First-principles data

crystal	system	functional	ΔE vs. the undeformed cell [meV/atom]	average in-plane stress (σ$_{xx}$ + σ$_{yy}$)/2 (tensile > 0) [GPa]
chalcopyrite LiInTe$_2$	+3% equibiaxial strain in (001)	SevenNet-l3i5 (machine-learned potential)	5.080	0.774